compound; symmetry; method; remark; Wulff area ratio A_{hkl}/A_total for the dominant form [%]
HfMoAl; Amm2; DFT (r2SCAN); 30% if the elements aren't told apart; 17